Computed values

- gaseous AlMe3(thf), name: trimethyl(tetrahydrofuran)aluminium: binary-encounter-Bethe (BEB) theory on Hartree-Fock orbitals with an ωB97M-V threshold (remark: this method missed its lab check) maximum total ionisation cross section by electron impact 23.6 Å²
- gaseous FCN, name: cyanogen fluoride: binary-encounter-Bethe (BEB) theory on G0W0 levels//ωB97X-D3(BJ) (remark: this method missed its lab check) maximum total ionisation cross section by electron impact 4.20 Å²